{"formula": "Ag₂Y₁₃", "sg": "No. 2", "xc": "r2SCAN", "formation energy [eV atom⁻¹]": -0.01}